Calculated properties

crystal	case	theory	smallest vanadium–chlorine internuclear separation (central atom to ligand) [angstrom]	maximum V–Cl distance (central atom to ligand) [angstrom]	R_V–N [angstrom]	smallest Cl–V–Cl bond angle [°]	largest ∠Cl–V–Cl [°]	θ_min(Cl–V–N) [°]
gaseous VCl3(NEt2)	name: trichloro(diethylamido)vanadium	ωB97X-D3(BJ)	2.156	2.168	1.766	110	116	104